DFT results

We ran TM on NbCoRuSi2 (I-4m2, #119) (with the lattice vectors of NbCoNiSi2) and found that its average DOS within approximately ±0.2 eV of the Fermi level is 0.668 states/eV per atom.
When ordered In2S1.5Se0.5Te (R3m, #160) is calculated with HSE06+D3(BJ), the average DOS within approximately ±0.2 eV of the Fermi level is 0.102 states/eV per atom.
We ran LDA on VW7 (P4/mmm) and found that its average DOS within approximately ±0.2 eV of the Fermi level is 0.397 states/eV per atom.
We ran r2SCAN+rVV10 on V6Mo (R-3, #148) (+3% (0001) biaxial strain, out-of-plane dimension fixed) and found that its average DOS within approximately ±0.2 eV of the Fermi level is 1.480 states/eV per atom, its strain energy is 31.35 meV/atom and its mean biaxial stress (tension positive) is 11.62 GPa.
When HfTiZn (P4/nmm, #129) is calculated with vdW-DF-cx, the average DOS within approximately ±0.2 eV of the Fermi level is 1.274 states/eV per atom.
We ran r2SCAN+rVV10 on TiTaS3Se (P3m1, #156) and found that its average DOS within approximately ±0.2 eV of the Fermi level is 0.399 states/eV per atom.
We ran HSE03+SOC on PtCdAgZn (P4mm) (on the lattice of PtAuAgZn) and found that its average DOS within approximately ±0.2 eV of the Fermi level is 0.254 states/eV per atom.
We ran r2SCAN on CuPt4 (I4/m) (-1.6% biaxial strain in the (001) plane) and found that its average DOS within approximately ±0.2 eV of the Fermi level is 1.163 states/eV per atom, its strain energy is 4.384 meV/atom and its mean biaxial stress (tension positive) is -3.349 GPa.
We ran HSE06 on HfVS2Se2 (C2/m, #12) and found that its average DOS within approximately ±0.2 eV of the Fermi level is 0.192 states/eV per atom, its spin polarisation near the Fermi level is 54.97 % and its maximum spin magnetic moment on a single atom is 1.561 Bohr magnetons.
When NbPd4 (I4/m, #87) ((001) in-plane biaxial strain of -1.5%) is calculated with LDA, the average DOS within approximately ±0.2 eV of the Fermi level is 0.827 states/eV per atom.
We ran PBEsol on B2 RuAl (+1% (110) biaxial strain, out-of-plane dimension fixed) and found that its average DOS within approximately ±0.2 eV of the Fermi level is 0.802 states/eV per atom, its average vF is 5.537 10⁵ m/s, its direction-averaged Drude plasma frequency is 7.722 eV, its ρ0λ averaged over transport directions is 5.629 10⁻¹⁶ Ω m², its strain energy is 4.227 meV/atom and its mean biaxial stress (tension positive) is 4.950 GPa.
When CaYZn2 (Fm-3m, #225) is calculated with LDA, the average DOS within approximately ±0.2 eV of the Fermi level is 0.643 states/eV per atom and the average vF is 4.663 10⁵ m/s.